Within G0W0@r2SCAN (with r2SCAN's spin-orbit coupling added), orthorhombic stannous selenide (No. 62) is found to have a calculated spin-orbit-corrected G0W0 minimum direct gap of 1.52 eV and a calculated minimum direct gap minus fundamental gap from G0W0 with spin-orbit coupling of 0.25 eV.